## amorphous In-Ga-Zn-O (In:Ga:Zn = 4:2:3), O atom (of a hydroxyl; neighbours In at 2.20 Å (which has 5 O), In at 2.25 Å (5 O); H at 0.972 Å; 0.97 Å from the defect) at an O vacancy holding two H (charge +2; as one H on metal and a hydroxyl; the missing O was bonded to 4 In; nearest metals In at 2.1 Å, In at 2.3 Å, In at 2.6 Å, In at 2.6 Å and In at 3.3 Å)
LAK on r2SCAN geometries results
remark: such values missed their lab check; a learned potential made the glass
quadrupole coupling C_Q of ¹⁷O: -6.31 MHz
field-gradient asymmetry η: 0.47